Relaxed structures from a DFT study of an O vacancy near the interface of Al2O3 on As-terminated GaAs(001)

They can include metastable forms and reference structures, such as a clean host or a free molecule. Learned potentials proposed many of the starting structures, and made any amorphous part.

A periodic cell (Al56As56Ga48H4O77), relaxed in r2SCAN:
241
Lattice="11.3358 0 0 0 11.3358 0 -0.0883 -0.3394 31.3893" pbc="T T T"
As 9.564 3.432 0.237
As 3.651 3.538 0.25
As 1.173 6.56 0.301
As 7.547 7.318 0.331
As 0.882 0.419 0.397
H 0.104 5.507 0.535
As 10.343 10.031 0.569
As 4.861 10.161 0.736
As 6.574 0.596 0.929
Ga 8.557 5.326 1.489
Ga 11.193 2.511 1.725
Ga 2.742 5.277 1.705
Ga 5.391 2.699 1.75
Ga 0.061 8.086 1.837
Ga 5.905 8.19 1.889
Ga 2.771 11.033 1.898
Ga 8.591 10.944 2.092
As 7.068 3.979 3.044
As 4.255 6.749 3.069
As 1.354 3.87 3.184
As 9.863 6.707 3.155
As 9.944 1.146 3.344
As 4.144 1.182 3.288
As 1.46 9.502 3.271
As 7.152 9.55 3.462
Ga 5.655 5.341 4.53
Ga 8.421 2.582 4.607
Ga 11.292 5.309 4.584
Ga 2.885 8.083 4.634
Ga 2.739 2.55 4.706
Ga 8.559 8.066 4.74
Ga 0.021 10.97 4.67
Ga 5.619 11.054 4.675
As 7.06 1.13 6.047
As 9.871 3.939 6.045
As 4.238 3.964 6.022
As 1.412 6.699 6.019
As 4.23 9.575 6.048
As 1.392 1.068 6.095
As 7.042 6.697 6.061
As 9.949 9.557 6.082
Ga 8.492 11.007 7.447
Ga 5.635 2.539 7.452
Ga 11.285 2.494 7.461
Ga 2.822 5.332 7.477
Ga 8.468 5.321 7.49
Ga 0.031 8.135 7.462
Ga 5.659 8.17 7.459
Ga 2.823 10.988 7.492
As 4.247 1.1 8.867
As 9.892 1.078 8.886
As 1.389 3.901 8.868
As 7.052 3.914 8.894
As 4.234 6.769 8.879
As 9.908 6.752 8.862
As 1.41 9.556 8.886
As 7.078 9.588 8.865
Ga 2.816 2.496 10.295
Ga 8.473 2.498 10.3
Ga 11.303 5.322 10.278
Ga 5.657 5.364 10.293
Ga 2.823 8.166 10.318
Ga 8.496 8.164 10.286
Ga -0.028 10.962 10.284
Ga 5.677 11.031 10.281
As 1.399 1.041 11.669
As 7.1 1.078 11.73
As 4.24 3.953 11.685
As 9.847 3.959 11.7
As 1.392 6.719 11.695
As 7.092 6.753 11.724
As 4.25 9.621 11.679
As 9.878 9.569 11.723
Ga 11.257 2.461 12.993
Ga 5.705 2.575 13.077
Ga 2.81 5.33 13.137
Ga 11.274 8.095 13.098
Ga 5.69 8.234 13.073
Ga 2.843 11.011 13.132
Ga 8.46 5.346 13.232
Ga 8.497 10.991 13.194
As 4.284 1.197 14.45
As 1.371 3.786 14.396
As 1.384 9.502 14.448
As 9.952 1.105 14.516
As 4.285 6.831 14.482
As 7.043 9.564 14.604
As 7.043 3.9 14.658
As 9.919 6.747 14.654
Ga 2.802 2.492 15.93
Ga 11.246 5.045 15.874
Ga 2.836 8.2 15.92
Ga 0.135 11.017 15.878
Ga 5.662 11.148 15.901
Ga 5.492 5.323 15.986
Ga 8.537 2.442 16.061
Ga 8.557 8.261 16.103
As 1.939 6.057 16.994
As 3.689 10.239 17.145
As 9.585 10.197 17.122
As 1.864 0.663 17.35
As 3.721 4.331 17.396
As 7.057 6.707 17.445
As 7.03 1.054 17.542
As 10.143 3.597 17.464
H 5.93 2.141 17.703
H 1.43 6.238 18.414
Al 8.707 5.219 18.524
Al 9.998 9.881 19.399
Al 4.169 10.324 19.51
O 9.741 6.106 19.64
Al 6.343 7.453 19.623
O 10.843 8.349 19.898
O 5.032 8.793 19.971
O 5.272 0.321 20.117
O 8.183 4.336 20.077
O 8.358 10.151 20.098
O 2.181 7.5 20.181
O 2.515 10.314 20.224
Al 7.217 0.143 20.277
O 5.056 6.323 20.323
O 2.701 1.933 20.42
Al 1.134 9.07 20.37
O 5.429 3.283 20.47
O 0.007 10.641 20.484
O 8.193 1.612 20.602
O 0.211 1.933 20.634
O 0.319 4.604 20.625
Al 3.885 7.624 20.636
Al 4.415 1.784 20.674
O 2.795 4.665 20.717
Al 1.51 5.897 20.716
O 7.688 7.746 20.715
Al 1.458 0.533 20.795
Al 7.233 3.106 20.776
Al 9.542 7.419 20.845
Al 9.862 4.746 20.884
Al 1.486 3.237 20.982
Al 4.521 4.788 20.987
Al 9.942 1.641 21.32
Al 7.817 9.223 21.805
O 9.671 3.27 22.068
O 9.677 6.06 22.108
O 9.535 8.857 22.099
O 0.993 8.986 22.146
O 7.139 10.903 22.105
Al 10.859 10.064 22.348
O 4.585 1.792 22.448
O 3.733 7.734 22.38
O 9.998 0.325 22.489
O 1.365 6.315 22.455
O 7.022 3.125 22.564
O 4.768 4.782 22.77
O 1.554 3.375 22.885
O 4.182 10.256 22.872
Al 2.042 7.88 22.98
O 6.668 8.492 23.139
Al 5.385 3.164 23.185
Al 4.922 8.783 23.218
Al 1.503 1.516 23.349
Al 8.562 3.091 23.432
Al 4.306 0.444 23.558
Al 1.349 5.001 23.646
Al 7.48 0.15 23.749
Al 9.542 5.968 23.829
O 8.544 1.539 24.2
O 11.084 10.185 24.158
Al 10.02 0.362 24.447
O 0.084 1.58 24.435
O 8.532 4.543 24.39
O 5.89 0.52 24.451
O 2.888 1.015 24.468
O 11.126 5.431 24.535
O 8.754 7.393 24.459
O 2.733 5.608 24.62
O 2.046 8.45 24.638
O 8.613 10.395 24.577
Al 4.588 5.197 24.657
Al 6.762 7.68 24.805
O 5.034 3.411 24.855
O 4.896 8.197 24.894
O 6.313 5.953 25.05
Al 9.14 8.888 25.343
Al 0.75 9.475 25.356
Al 3.449 8.93 25.786
Al 7.557 4.919 25.867
O 4.226 10.495 26.081
Al 5.628 0.201 26.179
Al 2.835 0.495 26.195
Al 0.03 1.937 26.155
Al 10.834 5.057 26.3
O 7.576 8.511 26.273
O 10.729 8.727 26.307
O 1.86 10.325 26.348
Al 2.678 5.981 26.434
O 10.311 0.524 26.458
O 4.146 5.032 26.481
O 10.657 3.409 26.572
Al 4.786 3.374 26.674
O 9.073 5.614 26.667
O 4.495 1.489 26.801
O 1.684 1.813 26.805
O 7.064 0.018 27.022
O 6.59 3.839 26.955
O 1.052 5.599 26.99
O 3.129 7.644 26.963
Al 7.736 8.402 28.007
Al 11.129 8.724 28.109
Al 10.305 0.387 28.238
O 3.871 3.172 28.366
Al 8.884 5.614 28.447
Al 1.567 2.314 28.546
O 7.468 6.727 28.512
O 9.425 8.627 28.632
Al 6.964 0.151 28.735
Al 4.437 1.431 28.74
Al 6.814 3.573 28.745
O 1.021 7.622 28.697
O 0.192 10.4 28.651
O 11.101 1.861 28.793
Al 2.942 7.705 28.761
O 8.486 3.987 28.94
Al 1.012 5.724 28.922
O 5.129 -0.226 28.988
O 2.631 0.922 29.05
O 6.25 1.927 29.009
O 10.538 5.43 28.952
O 2.893 5.881 29.013
O 8.823 0.036 29.151
O 1.09 3.875 29.218
O 4.838 7.789 29.288
O 7.125 9.533 29.26
O 5.677 4.88 29.396
O 2.933 9.437 29.364
Al 10.543 3.569 29.46
Al 3.916 4.487 29.587
Al 1.745 10.761 29.563
Al 6.127 6.579 29.747
Al 4.75 9.552 29.732
Al 8.831 9.745 29.969
H 6.876 0.412 30.859

A periodic cell (Al56As56Ga48H4O77, charge +1, net moment 1 μB), relaxed in r2SCAN:
241
Lattice="11.3358 0 0 0 11.3358 0 -0.0883 -0.3394 31.3893" pbc="T T T"
As 9.566 3.424 0.211
As 3.647 3.521 0.25
As 1.163 6.544 0.298
As 7.542 7.312 0.328
As 0.878 0.414 0.402
H 0.094 5.49 0.53
As 10.346 10.022 0.58
As 4.856 10.155 0.742
As 6.571 0.586 0.935
Ga 8.557 5.314 1.478
Ga 11.184 2.506 1.718
Ga 2.733 5.263 1.705
Ga 5.388 2.688 1.756
Ga 0.058 8.075 1.839
Ga 5.898 8.181 1.89
Ga 2.766 11.026 1.904
Ga 8.588 10.933 2.1
As 7.066 3.973 3.039
As 4.247 6.738 3.065
As 1.344 3.859 3.182
As 9.857 6.695 3.151
As 9.938 1.143 3.342
As 4.138 1.174 3.292
As 1.455 9.492 3.272
As 7.145 9.539 3.464
Ga 5.649 5.332 4.525
Ga 8.414 2.574 4.605
Ga 11.283 5.299 4.582
Ga 2.878 8.072 4.633
Ga 2.729 2.542 4.705
Ga 8.552 8.053 4.737
Ga 0.013 10.962 4.667
Ga 5.612 11.043 4.675
As 7.053 1.121 6.045
As 9.862 3.93 6.044
As 4.231 3.955 6.019
As 1.402 6.689 6.017
As 4.222 9.565 6.047
As 1.383 1.059 6.094
As 7.034 6.687 6.06
As 9.939 9.547 6.078
Ga 5.626 2.528 7.446
Ga 8.482 10.995 7.441
Ga 11.274 2.484 7.459
Ga 2.813 5.323 7.471
Ga 8.459 5.309 7.487
Ga 0.018 8.124 7.455
Ga 5.65 8.161 7.454
Ga 2.813 10.978 7.487
As 4.236 1.091 8.864
As 9.879 1.066 8.883
As 1.379 3.892 8.867
As 7.042 3.902 8.892
As 9.898 6.742 8.862
As 4.223 6.761 8.876
As 1.395 9.546 8.88
As 7.067 9.578 8.865
Ga 2.807 2.488 10.287
Ga 8.459 2.483 10.293
Ga 11.292 5.311 10.274
Ga 5.646 5.353 10.282
Ga 2.805 8.157 10.305
Ga 8.483 8.152 10.281
Ga 5.663 11.021 10.275
Ga 11.295 10.95 10.277
As 1.387 1.032 11.664
As 7.082 1.067 11.732
As 4.229 3.947 11.682
As 9.839 3.939 11.695
As 1.381 6.711 11.695
As 7.077 6.739 11.719
As 4.225 9.614 11.671
As 9.867 9.558 11.722
Ga 11.249 2.445 12.99
Ga 5.658 8.218 13.048
Ga 5.692 2.574 13.071
Ga 2.801 5.323 13.133
Ga 11.261 8.084 13.091
Ga 2.826 11.008 13.124
Ga 8.446 5.322 13.212
Ga 8.48 10.975 13.186
As 1.356 3.784 14.4
As 9.935 1.097 14.515
As 4.268 1.196 14.453
As 4.276 6.817 14.49
As 1.375 9.495 14.454
As 9.91 6.713 14.633
As 7.007 9.541 14.575
As 7.033 3.888 14.662
Ga 2.842 2.558 15.923
Ga 11.234 5.034 15.883
Ga 2.822 8.184 15.919
Ga 0.043 10.944 15.869
Ga 5.67 11.151 15.881
Ga 5.492 5.314 15.993
Ga 8.503 8.193 16.036
Ga 8.53 2.436 16.061
As 1.924 6.054 17.017
As 9.485 10.12 17.063
As 3.712 10.226 17.135
As 1.862 0.648 17.266
As 3.72 4.343 17.429
As 7.037 1.033 17.543
As 10.145 3.576 17.473
As 7.064 6.671 17.458
H 5.941 2.123 17.725
H 1.419 6.226 18.443
Al 8.732 5.207 18.547
Al 9.986 9.84 19.306
Al 4.239 10.332 19.489
Al 6.359 7.444 19.63
O 9.772 6.097 19.66
Al 1.438 0.632 19.806
O 10.819 8.378 19.994
O 5.059 8.795 19.964
O 0.099 10.716 19.973
O 5.319 0.324 20.132
O 8.208 4.328 20.102
O 8.395 10.131 20.116
O 2.56 10.385 20.108
O 2.171 7.554 20.193
Al 7.266 0.134 20.281
O 5.057 6.331 20.326
Al 1.13 9.182 20.307
O 2.725 1.932 20.362
O 0.287 1.918 20.549
O 5.449 3.278 20.488
O 8.249 1.598 20.593
Al 3.888 7.64 20.622
Al 4.434 1.773 20.688
O 0.349 4.605 20.669
Al 1.514 5.931 20.737
O 7.699 7.734 20.731
Al 7.261 3.082 20.777
O 2.808 4.689 20.767
Al 9.89 4.732 20.904
Al 9.542 7.4 20.875
Al 1.523 3.232 21.02
Al 4.544 4.794 21.003
Al 10.025 1.607 21.276
Al 7.821 9.211 21.819
O 9.736 3.225 22.061
O 9.672 6.036 22.134
O 1.015 9.172 22.101
O 7.181 10.903 22.116
O 9.521 8.814 22.185
O 10.159 0.286 22.421
O 3.729 7.788 22.362
O 4.567 1.808 22.463
O 1.337 6.425 22.466
Al 10.81 9.984 22.503
O 7.055 3.086 22.568
O 4.806 4.789 22.78
O 1.556 3.472 22.943
Al 2.039 8.005 22.937
O 4.167 10.285 22.903
O 6.665 8.506 23.146
Al 5.416 3.168 23.19
Al 4.923 8.809 23.224
Al 8.609 3.069 23.419
Al 1.51 1.735 23.539
Al 4.312 0.47 23.595
Al 1.342 5.123 23.678
Al 7.498 0.135 23.767
Al 9.524 5.964 23.858
O 8.601 1.503 24.164
O 11.112 10.21 24.245
O 8.537 4.515 24.393
O 5.913 0.537 24.463
O 2.893 1.057 24.506
O 0.061 1.64 24.533
O 8.73 7.389 24.483
Al 10.043 0.371 24.555
O 11.118 5.477 24.571
O 2.752 5.654 24.634
O 2.047 8.504 24.623
O 8.644 10.386 24.594
Al 4.593 5.198 24.667
Al 6.756 7.677 24.814
O 5.03 3.406 24.856
O 4.898 8.201 24.893
O 6.314 5.947 25.055
Al 9.123 8.87 25.393
Al 0.763 9.47 25.436
Al 3.464 8.936 25.786
Al 7.554 4.905 25.872
O 4.232 10.512 26.054
Al 5.639 0.209 26.196
Al 2.842 0.508 26.24
Al 0.003 1.965 26.284
Al 10.826 5.09 26.343
O 7.554 8.518 26.294
O 10.724 8.711 26.345
O 1.871 10.34 26.404
O 10.295 0.52 26.499
O 4.15 5.021 26.49
Al 2.693 5.985 26.463
O 10.614 3.446 26.629
Al 4.782 3.366 26.681
O 9.05 5.635 26.665
O 4.5 1.491 26.819
O 1.699 1.846 26.816
O 7.077 0.027 27.035
O 6.584 3.824 26.958
O 1.065 5.605 26.999
O 3.128 7.659 26.965
Al 7.711 8.398 28.03
Al 11.109 8.707 28.157
Al 10.304 0.367 28.286
O 3.81 3.157 28.379
Al 8.87 5.622 28.449
O 7.447 6.721 28.517
Al 1.639 2.345 28.564
O 11.13 1.86 28.744
O 1.025 7.623 28.714
O 9.402 8.617 28.656
O 0.184 10.384 28.676
Al 6.962 0.151 28.753
Al 4.438 1.426 28.768
Al 6.813 3.572 28.752
Al 2.946 7.711 28.77
O 8.482 3.992 28.934
O 10.536 5.44 28.916
Al 1.015 5.732 28.942
O 5.13 -0.231 28.984
O 2.639 0.903 29.049
O 6.238 1.932 29.021
O 2.897 5.882 29.004
O 8.816 0.025 29.183
O 1.087 3.884 29.228
O 4.835 7.785 29.289
O 7.103 9.531 29.276
Al 10.547 3.569 29.425
O 5.662 4.867 29.39
O 2.939 9.435 29.374
Al 3.903 4.482 29.599
Al 1.747 10.753 29.576
Al 4.761 9.547 29.741
Al 6.112 6.566 29.755
Al 8.805 9.727 30.006
H 6.868 0.408 30.863

A periodic cell (Al56As56Ga48H4O77, charge +2), relaxed in r2SCAN:
241
Lattice="11.3358 0 0 0 11.3358 0 -0.0883 -0.3394 31.3893" pbc="T T T"
As 9.623 3.457 0.033
As 1.204 6.535 0.23
As 7.593 7.36 0.244
As 0.954 0.447 0.31
As 3.682 3.472 0.261
H 0.129 5.479 0.431
As 10.407 10.022 0.526
As 4.883 10.165 0.764
As 6.612 0.58 0.935
Ga 8.647 5.321 1.385
Ga 11.218 2.523 1.579
Ga 2.756 5.251 1.684
Ga 5.445 2.676 1.774
Ga 0.109 8.1 1.779
Ga 5.953 8.206 1.868
Ga 2.805 11.057 1.868
Ga 8.663 10.93 2.062
As 7.131 4.008 2.974
As 4.298 6.741 3.006
As 1.349 3.857 3.127
As 9.915 6.705 3.084
As 1.502 9.511 3.219
As 4.167 1.188 3.282
As 9.996 1.183 3.259
As 7.207 9.556 3.434
Ga 8.474 2.598 4.545
Ga -0.011 5.314 4.539
Ga 5.704 5.347 4.479
Ga 2.932 8.094 4.578
Ga 0.057 10.991 4.605
Ga 5.659 11.058 4.645
Ga 2.756 2.57 4.67
Ga 8.611 8.059 4.693
As 7.109 1.145 5.99
As 9.909 3.948 6.001
As 4.277 3.976 5.97
As 1.454 6.708 5.96
As 7.085 6.702 6.013
As 4.271 9.576 6.005
As 9.993 9.568 6.023
As 1.421 1.074 6.05
Ga -0.016 2.501 7.418
Ga 5.675 2.546 7.397
Ga 2.863 5.347 7.425
Ga 8.506 5.325 7.447
Ga 0.074 8.146 7.404
Ga 5.702 8.175 7.413
Ga 2.859 10.996 7.441
Ga 8.532 11.013 7.392
As 4.287 1.107 8.815
As 9.926 1.084 8.84
As 1.431 3.911 8.818
As 7.089 3.918 8.849
As 4.273 6.78 8.834
As 9.953 6.76 8.812
As 1.445 9.565 8.837
As 7.119 9.596 8.818
Ga 2.861 2.51 10.24
Ga 0.007 5.326 10.229
Ga 5.697 5.372 10.24
Ga 8.539 8.169 10.232
Ga 0.006 10.969 10.233
Ga 5.713 11.037 10.229
Ga 8.508 2.5 10.252
Ga 2.856 8.178 10.264
As 1.435 1.056 11.615
As 4.283 3.966 11.642
As 4.281 9.629 11.633
As 7.132 1.081 11.688
As 9.885 3.958 11.659
As 1.431 6.727 11.65
As 7.136 6.755 11.673
As 9.914 9.576 11.68
Ga 11.298 2.462 12.95
Ga 5.757 2.598 13.026
Ga -0.035 8.09 13.043
Ga 5.723 8.231 13.004
Ga 2.861 5.35 13.089
Ga 2.874 11.032 13.068
Ga 8.522 10.988 13.146
Ga 8.494 5.34 13.183
As 4.322 1.224 14.397
As 1.389 3.828 14.353
As 4.359 6.824 14.449
As 1.432 9.499 14.386
As 9.976 1.111 14.477
As 7.054 9.556 14.55
As 7.087 3.898 14.644
As 9.94 6.746 14.611
Ga 5.715 -0.154 15.832
Ga 2.921 2.638 15.834
Ga 2.881 8.186 15.842
Ga 0.054 10.909 15.786
Ga 11.284 5.086 15.855
Ga 8.586 2.443 16.049
Ga 5.568 5.339 15.992
Ga 8.526 8.207 16.043
As 1.964 6.125 16.966
As 1.929 0.659 17.085
As 9.534 10.136 17.07
As 3.773 10.231 17.089
As 3.732 4.389 17.403
As 7.071 1.03 17.522
As 10.212 3.609 17.451
As 7.116 6.66 17.492
H 5.982 2.126 17.721
H 1.557 6.423 18.381
Al 8.785 5.206 18.579
Al 10.048 9.809 19.312
Al 1.219 0.744 19.423
Al 4.383 10.213 19.43
O 9.815 6.046 19.747
Al 6.351 7.369 19.692
O 0.391 10.572 19.763
O 5.299 8.796 19.996
O 5.286 0.309 20.121
O 8.176 4.321 20.11
O 10.776 8.375 20.081
O 2.91 9.519 20.139
O 8.431 10.109 20.111
Al 7.262 0.094 20.257
O 2.609 1.764 20.266
O 0.148 1.946 20.259
O 4.887 6.391 20.289
O 2.017 7.268 20.344
Al 1.159 8.985 20.351
O 8.188 1.596 20.529
O 5.353 3.258 20.517
Al 1.458 3.179 20.569
Al 3.742 7.877 20.556
Al 4.347 1.715 20.68
Al 7.193 3.067 20.724
O 0.317 4.518 20.842
O 2.731 4.483 20.841
O 7.732 7.657 20.762
Al 9.843 4.702 20.988
Al 4.46 4.838 20.969
Al 9.544 7.362 20.956
Al 1.502 5.791 21.117
Al 9.95 1.61 21.171
Al 7.814 9.183 21.785
O 10.255 0.228 22.12
O 9.693 3.164 22.053
O 7.161 10.887 22.091
O 9.693 5.996 22.226
O 0.985 9.158 22.16
O 9.49 8.792 22.266
O 3.697 7.839 22.358
O 4.421 1.793 22.468
O 7.005 3.049 22.517
Al 10.773 9.979 22.565
O 4.733 4.826 22.748
O 1.337 6.414 22.769
Al 2.056 8.056 23.042
O 4.057 10.326 22.974
Al 5.341 3.189 23.052
O 6.636 8.526 23.097
Al 4.901 8.868 23.168
Al 8.55 3.011 23.395
Al 4.189 0.508 23.675
Al 7.415 0.066 23.766
O 1.68 3.649 23.864
Al 9.503 5.935 23.954
O 8.537 1.431 24.123
Al 1.361 5.312 24.172
O 11.046 10.336 24.295
O 8.505 4.451 24.39
O 5.823 0.422 24.521
O 8.638 7.366 24.473
O 8.579 10.365 24.64
O 2.839 1.016 24.717
O 5.094 3.379 24.745
Al 4.562 5.199 24.655
O 2.052 8.667 24.725
Al 9.909 0.378 24.826
Al 1.522 2.21 24.752
O 11.017 5.583 24.837
O 2.897 5.959 24.838
Al 6.733 7.669 24.75
O 11.16 1.73 24.858
O 4.945 8.271 24.857
O 6.247 5.944 25.035
Al 9.056 8.828 25.4
Al 0.703 9.578 25.496
Al 7.501 4.904 25.825
Al 3.553 8.816 25.789
Al 5.554 0.094 26.255
O 7.469 8.522 26.256
O 10.656 8.699 26.342
O 4.077 10.442 26.291
Al 2.77 0.454 26.538
Al 4.942 3.25 26.502
O 4.171 4.808 26.516
O 1.593 2.148 26.638
Al 10.733 5.203 26.62
O 8.89 5.695 26.636
O 1.513 10.591 26.579
O 9.998 0.488 26.678
Al 11.044 1.966 26.677
Al 2.836 5.92 26.715
O 4.533 1.508 26.858
O 6.635 3.758 26.919
O 1.141 5.517 26.981
O 3.236 7.647 27.045
O 6.976 -0.088 27.125
O 10.414 3.534 27.088
Al 7.563 8.457 27.985
Al 11 8.62 28.17
Al 10.198 0.218 28.439
Al 8.742 5.79 28.413
O 7.262 6.779 28.448
Al 1.752 2.479 28.475
O 3.552 3.071 28.54
O 2.572 0.784 28.592
O 11.18 1.714 28.59
O 10.494 5.665 28.592
O 9.263 8.554 28.649
Al 6.798 3.615 28.741
O 1.026 7.622 28.676
Al 6.9 0.142 28.839
Al 4.422 1.457 28.796
Al 2.926 7.737 28.818
O 0.056 10.258 28.767
Al 0.993 5.746 28.917
O 2.896 5.838 28.878
O 6.211 1.984 29.008
O 8.427 4.158 28.951
O 5.073 -0.168 29.109
Al 10.427 3.577 29.081
O 0.935 3.903 29.15
O 8.706 -0.087 29.321
O 6.928 9.485 29.306
O 5.603 4.858 29.359
O 4.734 7.752 29.413
O 2.929 9.457 29.369
Al 1.693 10.727 29.422
Al 3.868 4.459 29.633
Al 6.045 6.567 29.762
Al 4.766 9.547 29.782
Al 8.644 9.545 30.122
H 6.833 0.493 30.86

A periodic cell (Al56As56Ga48H4O77, charge +1, net moment 1 μB), relaxed in r2SCAN:
241
Lattice="11.3358 0 0 0 11.3358 0 -0.0883 -0.3394 31.3893" pbc="T T T"
As 9.626 3.46 0.047
As 3.641 3.508 0.25
As 1.15 6.531 0.264
As 7.559 7.331 0.291
As 0.885 0.41 0.385
H 0.084 5.473 0.498
As 10.353 10.016 0.578
As 4.86 10.16 0.753
As 6.579 0.584 0.927
Ga 8.606 5.298 1.395
Ga 11.182 2.523 1.618
Ga 5.401 2.685 1.746
Ga 2.729 5.265 1.686
Ga 0.065 8.081 1.814
Ga 5.918 8.194 1.88
Ga 2.77 11.036 1.895
Ga 8.604 10.941 2.091
As 7.093 3.989 2.987
As 4.261 6.744 3.032
As 1.335 3.858 3.144
As 9.87 6.688 3.112
As 4.145 1.183 3.28
As 9.958 1.176 3.291
As 1.468 9.493 3.251
As 7.164 9.548 3.454
Ga 5.675 5.341 4.488
Ga 8.435 2.592 4.567
Ga 11.299 5.307 4.553
Ga 2.9 8.084 4.609
Ga 0.026 10.985 4.627
Ga 2.735 2.563 4.678
Ga 8.576 8.054 4.71
Ga 5.627 11.056 4.659
As 7.075 1.14 6.013
As 9.879 3.944 6.018
As 4.25 3.971 5.986
As 1.421 6.7 5.986
As 7.053 6.697 6.032
As 4.24 9.578 6.026
As 9.96 9.563 6.043
As 1.397 1.074 6.066
Ga 5.648 2.548 7.416
Ga 11.294 2.501 7.433
Ga 2.838 5.342 7.443
Ga 0.045 8.145 7.424
Ga 5.674 8.177 7.43
Ga 8.505 11.013 7.41
Ga 8.481 5.326 7.464
Ga 2.831 10.998 7.462
As 4.26 1.112 8.836
As 1.404 3.913 8.838
As 9.926 6.762 8.832
As 7.093 9.597 8.836
As 9.901 1.085 8.856
As 7.063 3.92 8.867
As 4.245 6.782 8.851
As 1.417 9.567 8.855
Ga 5.69 11.044 10.247
Ga 2.836 2.516 10.26
Ga 8.486 2.505 10.27
Ga -0.014 5.335 10.25
Ga 5.674 5.379 10.257
Ga 2.833 8.183 10.283
Ga 8.516 8.176 10.252
Ga -0.018 10.973 10.252
As 1.412 1.06 11.631
As 4.258 9.639 11.649
As 7.111 1.088 11.707
As 4.257 3.977 11.658
As 9.864 3.966 11.673
As 1.409 6.739 11.673
As 7.112 6.765 11.689
As 9.892 9.583 11.701
Ga 11.279 2.471 12.965
Ga 5.731 2.609 13.041
Ga 5.704 8.248 13.024
Ga 2.841 5.364 13.114
Ga 11.286 8.109 13.073
Ga 2.855 11.043 13.089
Ga 8.475 5.353 13.196
Ga 8.505 10.997 13.171
As 4.298 1.237 14.413
As 1.374 3.83 14.366
As 1.413 9.525 14.418
As 9.959 1.126 14.493
As 4.337 6.85 14.466
As 7.064 3.918 14.643
As 9.925 6.754 14.625
As 7.037 9.567 14.573
Ga 0.053 10.951 15.828
Ga 5.697 -0.133 15.851
Ga 2.9 2.644 15.865
Ga 11.262 5.079 15.866
Ga 2.863 8.213 15.875
Ga 8.559 2.467 16.05
Ga 5.546 5.354 15.997
Ga 8.519 8.217 16.066
As 1.948 6.126 16.959
As 9.524 10.153 17.081
As 3.752 10.271 17.12
As 1.905 0.705 17.161
As 3.731 4.409 17.407
As 7.059 1.058 17.524
As 10.19 3.601 17.457
As 7.112 6.662 17.499
H 5.968 2.153 17.712
H 1.512 6.406 18.367
Al 8.783 5.208 18.595
Al 10.058 9.862 19.325
Al 1.227 0.872 19.548
Al 4.395 10.256 19.456
O 9.819 6.067 19.743
Al 6.358 7.386 19.696
O 0.388 10.649 19.794
O 5.305 8.818 19.982
O 5.311 0.344 20.139
O 8.193 4.326 20.132
O 10.785 8.417 20.073
O 8.447 10.145 20.133
O 2.927 9.57 20.165
Al 7.26 0.109 20.314
O 4.913 6.411 20.311
O 2.034 7.327 20.258
Al 1.173 9.047 20.33
O 2.618 1.808 20.38
O 0.136 1.984 20.426
O 5.375 3.301 20.513
Al 3.751 7.903 20.536
O 8.174 1.613 20.581
Al 4.362 1.768 20.684
Al 7.19 3.096 20.773
O 0.314 4.545 20.833
O 7.742 7.684 20.759
O 2.76 4.542 20.897
Al 9.864 4.71 20.991
Al 4.479 4.865 21.024
Al 1.506 5.817 20.954
Al 9.559 7.378 20.952
Al 9.933 1.615 21.243
Al 1.454 3.153 21.171
Al 7.829 9.18 21.813
O 9.682 3.186 22.101
O 0.993 9.169 22.138
O 7.172 10.869 22.127
O 10.17 0.227 22.223
O 9.662 6.001 22.226
O 3.688 7.807 22.337
O 9.507 8.785 22.274
O 4.486 1.804 22.465
O 6.998 3.052 22.571
O 1.299 6.415 22.642
Al 10.786 9.979 22.563
O 4.79 4.821 22.8
O 4.153 10.279 22.936
Al 2.034 8.021 22.988
O 1.493 3.497 23.123
O 6.663 8.485 23.133
Al 5.349 3.174 23.16
Al 4.917 8.79 23.172
Al 8.544 3.01 23.432
Al 4.25 0.471 23.611
Al 1.369 1.79 23.712
Al 7.456 0.071 23.79
Al 1.299 5.136 23.868
Al 9.502 5.891 23.951
O 8.566 1.437 24.167
O 11.1 10.322 24.286
O 8.493 4.435 24.43
O 5.862 0.481 24.488
O 2.813 1.031 24.522
O 8.691 7.339 24.51
O -0.069 1.714 24.742
Al 4.573 5.186 24.683
O 11.055 5.405 24.744
O 2.766 5.68 24.725
O 2.053 8.592 24.677
O 8.624 10.357 24.655
Al 9.964 0.375 24.79
O 4.976 3.374 24.839
Al 6.755 7.63 24.782
O 4.915 8.16 24.851
O 6.283 5.912 25.057
Al 9.086 8.817 25.414
Al 0.746 9.547 25.48
Al 3.537 8.838 25.755
Al 7.493 4.855 25.877
O 4.121 10.466 26.1
Al 5.57 0.136 26.215
Al 2.766 0.533 26.276
O 7.502 8.495 26.283
O 10.7 8.702 26.341
Al -0.058 1.963 26.544
O 4.18 4.974 26.534
O 1.656 10.528 26.519
O 10.172 0.517 26.628
Al 10.771 5.122 26.564
Al 2.736 5.944 26.56
Al 4.763 3.308 26.655
O 8.945 5.62 26.656
O 4.469 1.458 26.833
O 1.713 1.969 26.816
O 10.543 3.464 27.038
O 6.55 3.75 26.953
O 1.103 5.56 27.019
O 3.161 7.644 26.987
O 7.014 -0.041 27.054
Al 7.643 8.401 28.014
Al 11.065 8.655 28.166
Al 10.278 0.275 28.397
O 3.728 3.115 28.417
Al 8.788 5.672 28.438
O 7.356 6.73 28.494
Al 1.769 2.394 28.577
O 11.211 1.743 28.692
Al 6.784 3.555 28.75
O 10.515 5.529 28.688
O 1.025 7.609 28.703
O 9.343 8.569 28.651
Al 6.936 0.113 28.774
Al 4.426 1.389 28.787
Al 2.934 7.711 28.786
O 0.129 10.298 28.754
O 8.435 4.036 28.916
O 5.112 -0.252 29.007
O 2.642 0.866 29.028
O 6.213 1.916 29.024
Al 1.011 5.73 28.951
O 2.898 5.864 28.979
Al 10.521 3.524 29.083
O 8.767 -0.043 29.249
O 1.038 3.886 29.184
O 4.793 7.762 29.329
O 7.037 9.493 29.289
O 5.638 4.847 29.391
O 2.926 9.424 29.39
Al 3.89 4.469 29.611
Al 1.725 10.733 29.553
Al 6.074 6.554 29.763
Al 4.749 9.528 29.763
Al 8.735 9.626 30.059
H 6.857 0.42 30.855
